Formula, Functional, Remark, Migration barrier of the P_Mo–V_Mo complex [eV], Migration barrier of the P interstitial or interstitialcy [eV]
bulk diffusion of phosphorus in bcc molybdenum, DFT-r2SCAN, this method missed its lab check, 1.37, 0.38